hybrid DFT (HSE06) predicts that orthorhombic O6PdPt2Sr in Cmmm, No. 65 has a ΔHf of -1.06 eV per atom.
DFT-PBEsol predicts that trigonal C3HfW2 in P-3m1, No. 164 has a ΔHf of -0.26 eV per atom.
DFT (r2SCAN) predicts that triclinic CsGaI5K3 in P1, No. 1 has a ΔHf of -1.54 eV per atom.
DFT (r2SCAN) predicts that Rh2Al2Sn in P-3m1 has a ΔHf of -0.69 eV per atom.
BLYP gives cubic CuSbSn in F-43m, No. 216 (remark: doubtful: it includes the strain energy of another functional's geometry) a ΔHf of 0.25 eV per atom.
r2SCAN+D3(BJ) predicts that rhombohedral Br6Cu2Te in R-3, No. 148 has a ΔHf of -0.54 eV per atom.
PET-MAD-S 1.6 (machine-learned potential) predicts that Mo3Al2Si4 in C2 has a ΔHf of -0.47 eV per atom.
PET-OMAD-S (machine-learned potential) gives cubic Be3MgSe4 in P-43m, No. 215 a ΔHf of -0.84 eV per atom.